Calculated properties

According to HSE12s, CoPt$_2$Rh$_{12}$ (I4/m, #87) has a magnetic moment of 1.36 μB per atom.
According to DFT-LDA, Pb$_3$Sn$_2$S$_2$Se$_3$ (R3m, #160) (remark: doubtful: it includes the strain energy of another functional's geometry) has a formation energy of -0.47 eV per atom.